PBEsol run on pyrite-type GeN2 in Pa-3, cubic, under uniaxial strain of -3% in the [111] direction (remark: doubtful) finished: average electron effective mass = 0.48 m0
vdW-DF-cx run on orthorhombic Ga2BPAs2 in Imm2, orthorhombic finished: average electron effective mass = 0.31 m0
r2SCAN run on YGa2AlN4 in C2/m finished: average electron effective mass = 0.38 m0
PBEsol run on BaPO3 in Fm-3m finished: average electron effective mass = 0.32 m0
PBEsol run on orthorhombic Cd6Se4TeS in C222, orthorhombic finished: average electron effective mass = 0.05 m0
r2SCAN run on monoclinic Al2Ga4AsSb5 in C2, monoclinic, -0.5% isotropic strain within the (001) plane (remark: doubtful) finished: average electron effective mass = 0.16 m0
LDA run on C10H11NTe in P-1 finished: average electron effective mass = 2.38 m0
GLLB-SC run on orthorhombic GaZnF5 in Immm, orthorhombic finished: average electron effective mass = 0.51 m0
BLYP run on orthorhombic NBT (NaBiTi2O6) in Cmm2, orthorhombic, cell parameters taken from NaBiSn2O6 (remark: doubtful) finished: average electron effective mass = 1.22 m0
HSE06 run on Ca3Sc2O6 in I4/mmm, on the lattice of Ca3Al2O6 (remark: doubtful) finished: average electron effective mass = 1.16 m0
TASK run on monoclinic C2H6Zn in P21/c, monoclinic, under an applied pressure of 8 GPa finished: average electron effective mass = 0.68 m0
revTPSS run on Ca2AlNbO6 in Fm-3m finished: average electron effective mass = 0.83 m0
mBJ run on cubic PdRb2H6 in Fm-3m, cubic finished: average electron effective mass = 1.11 m0
r2SCAN run on orthorhombic Al2Sr2O5 in Immm, orthorhombic finished: average electron effective mass = 0.50 m0
r2SCAN+D3(BJ) run on Se3Te2 in Cc, +3.6% biaxial strain in the (001) plane finished: average electron effective mass = 0.49 m0
TPSS run on K3Cl2Br in P-3m1 finished: average electron effective mass = 0.43 m0